First-principles data

compound & symmetry & case & theory & calculated band gap [eV] & observed \\
\hline
C40 chromium disilicide & P6$_{2}$22, hexagonal & at 5 gigapascals & HSE & 1.24 & CrSi2 (C40, P6222) at ambient pressure: band gap 0.35 eV (single crystal) \\
Bi$_{2}$O$_{2}$Te (bismuth oxytelluride) & I4/mmm, tetragonal & (001) in-plane biaxial strain of +1.6% & HSE & 0.19 & - \\